Calculated properties

Q: What does PBE0 give for an I_S center (site 3 of 3) in Cu2SnS3 (dicopper tin trisulfide) [#9] (site fraction 1/18)?
A: The computed width of the largest electronic gap close to EF is 0.273 eV and the computed HOMO-LUMO gap is 0.000 eV.

Q: What does DFT-HSE06 give for GaAl2PAs2 [#156]?
A: The computed width of the largest electronic gap close to EF is 1.954 eV and the computed HOMO-LUMO gap is 1.954 eV.